Simulation summary

Q: What does a collision-limit estimate on r2SCAN-D4//PBE0-D3(BJ) give for the gas-phase reaction MnCp(CO)2(PH3) → MnCp(CO)(PH3) + CO (remark: not checked against measurements)?
A: The log10 of an upper bound on the high-pressure rate constant in s⁻¹ at 200 °C is -6.6, the log10 of an upper bound on the high-pressure rate constant in s⁻¹ at 300 °C is -2.2 and the log10 of an upper bound on the high-pressure rate constant in s⁻¹ at 400 °C is 1.0.

Task: estimate the a collision-limit estimate on PBE0-D3(BJ) result for the gas-phase reaction [Mg(NMe2)2]2 → 2 Mg(NMe2)2 (remark: not checked against measurements).
Answer: log10 of an upper bound on the high-pressure rate constant in s⁻¹ at 200 °C -9.4, log10 of an upper bound on the high-pressure rate constant in s⁻¹ at 300 °C -4.4 and log10 of an upper bound on the high-pressure rate constant in s⁻¹ at 400 °C -0.9

Task: estimate the a collision-limit estimate on r2SCAN-D4//PBE0-D3(BJ) result for the gas-phase reaction NbF5(NH3) → NbF5 + NH3 (remark: not checked against measurements).
Answer: log10 of an upper bound on the high-pressure rate constant in s⁻¹ at 200 °C 5.0, log10 of an upper bound on the high-pressure rate constant in s⁻¹ at 300 °C 7.2 and log10 of an upper bound on the high-pressure rate constant in s⁻¹ at 400 °C 8.7

Q: What does a collision-limit estimate on CCSD(T)//PBE0-D3(BJ) give for the gas-phase reaction RhBr2 → RhBr + Br (remark: not checked against measurements; spin-orbit coupling is treated only roughly; the program warned about an electronic state)?
A: The log10 of an upper bound on the high-pressure rate constant in s⁻¹ at 200 °C is -5.9, the log10 of an upper bound on the high-pressure rate constant in s⁻¹ at 300 °C is -2.0 and the log10 of an upper bound on the high-pressure rate constant in s⁻¹ at 400 °C is 0.8.

Task: estimate the a collision-limit estimate on ωB97M(2)//PBE0-D3(BJ) result for the gas-phase reaction SiMe3(OtBu) → SiMe3 + OtBu (remark: not checked against measurements).
Answer: log10 of an upper bound on the high-pressure rate constant in s⁻¹ at 200 °C -35.1, log10 of an upper bound on the high-pressure rate constant in s⁻¹ at 300 °C -25.6 and log10 of an upper bound on the high-pressure rate constant in s⁻¹ at 400 °C -18.8

Task: estimate the a collision-limit estimate on PBE0-D3(BJ) result for the gas-phase reaction InMe2(NMe2) → InMe(NMe2) + Me (remark: not checked against measurements).
Answer: log10 of an upper bound on the high-pressure rate constant in s⁻¹ at 200 °C -10.3, log10 of an upper bound on the high-pressure rate constant in s⁻¹ at 300 °C -5.2 and log10 of an upper bound on the high-pressure rate constant in s⁻¹ at 400 °C -1.7

Task: estimate the a collision-limit estimate on r2SCAN-D4//PBE0-D3(BJ) result for the gas-phase reaction CF2Cl2 → CF2Cl + Cl (remark: not checked against measurements).
Answer: log10 of an upper bound on the high-pressure rate constant in s⁻¹ at 200 °C -18.1, log10 of an upper bound on the high-pressure rate constant in s⁻¹ at 300 °C -11.9 and log10 of an upper bound on the high-pressure rate constant in s⁻¹ at 400 °C -7.5

Q: What does a collision-limit estimate on CCSD(T)//PBE0-D3(BJ) give for the gas-phase reaction Cu(nacnac)(PMe3) → Cu(nacnac) + PMe3 (nacnac: N,N'-dimethyl-2,4-pentanediiminato) (remark: not checked against measurements)?
A: The log10 of an upper bound on the high-pressure rate constant in s⁻¹ at 200 °C is 3.2, the log10 of an upper bound on the high-pressure rate constant in s⁻¹ at 300 °C is 5.9 and the log10 of an upper bound on the high-pressure rate constant in s⁻¹ at 400 °C is 7.7.

Q: What does a collision-limit estimate on PBE0-D3(BJ) give for the gas-phase reaction B(OH) → B + OH (remark: not checked against measurements)?
A: The log10 of an upper bound on the high-pressure rate constant in s⁻¹ at 200 °C is -55.3, the log10 of an upper bound on the high-pressure rate constant in s⁻¹ at 300 °C is -42.8 and the log10 of an upper bound on the high-pressure rate constant in s⁻¹ at 400 °C is -34.0.

Q: What does a collision-limit estimate on ωB97M-V//PBE0-D3(BJ) give for the gas-phase reaction SiMe3Cl → SiMe3 + Cl (remark: not checked against measurements)?
A: The log10 of an upper bound on the high-pressure rate constant in s⁻¹ at 200 °C is -38.2, the log10 of an upper bound on the high-pressure rate constant in s⁻¹ at 300 °C is -28.6 and the log10 of an upper bound on the high-pressure rate constant in s⁻¹ at 400 °C is -21.8.

Task: estimate the a collision-limit estimate on ωB97M(2)//PBE0-D3(BJ) result for the gas-phase reaction TeMe(OMe) → TeMe + OMe (remark: not checked against measurements; spin-orbit coupling is treated only roughly).
Answer: log10 of an upper bound on the high-pressure rate constant in s⁻¹ at 200 °C -6.1, log10 of an upper bound on the high-pressure rate constant in s⁻¹ at 300 °C -1.9 and log10 of an upper bound on the high-pressure rate constant in s⁻¹ at 400 °C 1.0

Q: What does a collision-limit estimate on PBE0-D3(BJ) give for the gas-phase reaction TiCp(NEt2)3 → TiCp(NEt2)2 + NEt2 (remark: not checked against measurements)?
A: The log10 of an upper bound on the high-pressure rate constant in s⁻¹ at 200 °C is -5.1, the log10 of an upper bound on the high-pressure rate constant in s⁻¹ at 300 °C is -0.5 and the log10 of an upper bound on the high-pressure rate constant in s⁻¹ at 400 °C is 2.7.

Task: estimate the a collision-limit estimate on ωB97M-V//PBE0-D3(BJ) result for the gas-phase reaction SnMe2F2 → SnMe2F + F (remark: not checked against measurements).
Answer: log10 of an upper bound on the high-pressure rate constant in s⁻¹ at 200 °C -38.4, log10 of an upper bound on the high-pressure rate constant in s⁻¹ at 300 °C -28.7 and log10 of an upper bound on the high-pressure rate constant in s⁻¹ at 400 °C -21.8

Task: estimate the a collision-limit estimate on CCSD(T)//PBE0-D3(BJ) result for the gas-phase reaction Zn(NMe2)(OH) → Zn(OH) + NMe2 (remark: not checked against measurements).
Answer: log10 of an upper bound on the high-pressure rate constant in s⁻¹ at 200 °C -14.6, log10 of an upper bound on the high-pressure rate constant in s⁻¹ at 300 °C -8.8 and log10 of an upper bound on the high-pressure rate constant in s⁻¹ at 400 °C -4.8

Q: What does a collision-limit estimate on CCSD(T)//PBE0-D3(BJ) give for the gas-phase reaction Sn(NH2)(NMe2)3 → Sn(NMe2)3 + NH2 (remark: not checked against measurements)?
A: The log10 of an upper bound on the high-pressure rate constant in s⁻¹ at 200 °C is -14.2, the log10 of an upper bound on the high-pressure rate constant in s⁻¹ at 300 °C is -8.6 and the log10 of an upper bound on the high-pressure rate constant in s⁻¹ at 400 °C is -4.6.

Q: What does a collision-limit estimate on CCSD(T)//PBE0-D3(BJ) give for the gas-phase reaction Ga(allyl)Cl2 → GaCl2 + allyl (remark: not checked against measurements; the program warned about an electronic state)?
A: The log10 of an upper bound on the high-pressure rate constant in s⁻¹ at 200 °C is -9.7, the log10 of an upper bound on the high-pressure rate constant in s⁻¹ at 300 °C is -4.8 and the log10 of an upper bound on the high-pressure rate constant in s⁻¹ at 400 °C is -1.4.

Q: What does a collision-limit estimate on r2SCAN-D4//PBE0-D3(BJ) give for the gas-phase reaction GaMe2(tBu) → GaMe2 + tBu (remark: not checked against measurements)?
A: The log10 of an upper bound on the high-pressure rate constant in s⁻¹ at 200 °C is -7.0, the log10 of an upper bound on the high-pressure rate constant in s⁻¹ at 300 °C is -2.4 and the log10 of an upper bound on the high-pressure rate constant in s⁻¹ at 400 °C is 0.7.

Task: estimate the a collision-limit estimate on CCSD(T)//PBE0-D3(BJ) result for the gas-phase reaction SiCl2(AsH3) → SiCl2 + AsH3 (remark: not checked against measurements; at the collision or kT/h limit).
Answer: log10 of an upper bound on the high-pressure rate constant in s⁻¹ at 200 °C 13.0

Task: estimate the a collision-limit estimate on CCSD(T)//PBE0-D3(BJ) result for the gas-phase reaction Ti(CH2tBu)(NMe2)3 → Ti(NMe2)3 + CH2tBu (remark: not checked against measurements).
Answer: log10 of an upper bound on the high-pressure rate constant in s⁻¹ at 200 °C -9.6, log10 of an upper bound on the high-pressure rate constant in s⁻¹ at 300 °C -4.3 and log10 of an upper bound on the high-pressure rate constant in s⁻¹ at 400 °C -0.6

Task: estimate the a collision-limit estimate on ωB97M-V//PBE0-D3(BJ) result for the gas-phase reaction Zn(OAc)2 → Zn(OAc) + OAc (remark: not checked against measurements).
Answer: log10 of an upper bound on the high-pressure rate constant in s⁻¹ at 200 °C -28.7, log10 of an upper bound on the high-pressure rate constant in s⁻¹ at 300 °C -20.2 and log10 of an upper bound on the high-pressure rate constant in s⁻¹ at 400 °C -14.2

Task: estimate the a collision-limit estimate on PBE0-D3(BJ) result for the gas-phase reaction InMe2(NMe2) → InMe2 + NMe2 (remark: not checked against measurements).
Answer: log10 of an upper bound on the high-pressure rate constant in s⁻¹ at 200 °C -7.7, log10 of an upper bound on the high-pressure rate constant in s⁻¹ at 300 °C -2.9 and log10 of an upper bound on the high-pressure rate constant in s⁻¹ at 400 °C 0.5

Q: What does a collision-limit estimate on ωB97M(2)//PBE0-D3(BJ) give for the gas-phase reaction BiEt3 → BiEt2 + Et (remark: not checked against measurements)?
A: The log10 of an upper bound on the high-pressure rate constant in s⁻¹ at 200 °C is -2.6, the log10 of an upper bound on the high-pressure rate constant in s⁻¹ at 300 °C is 1.4 and the log10 of an upper bound on the high-pressure rate constant in s⁻¹ at 400 °C is 4.2.

Task: estimate the a collision-limit estimate on ωB97M-V//PBE0-D3(BJ) result for the gas-phase reaction AuBr → Au + Br (remark: not checked against measurements).
Answer: log10 of an upper bound on the high-pressure rate constant in s⁻¹ at 200 °C -12.8, log10 of an upper bound on the high-pressure rate constant in s⁻¹ at 300 °C -8.1 and log10 of an upper bound on the high-pressure rate constant in s⁻¹ at 400 °C -4.7

Task: estimate the a collision-limit estimate on CCSD(T)//PBE0-D3(BJ) result for the gas-phase reaction Rh(EtCp)(CO)2 → Rh(EtCp)(CO) + CO (remark: not checked against measurements; a ground state's spin is unsure).
Answer: log10 of an upper bound on the high-pressure rate constant in s⁻¹ at 200 °C -6.4, log10 of an upper bound on the high-pressure rate constant in s⁻¹ at 300 °C -2.1 and log10 of an upper bound on the high-pressure rate constant in s⁻¹ at 400 °C 0.9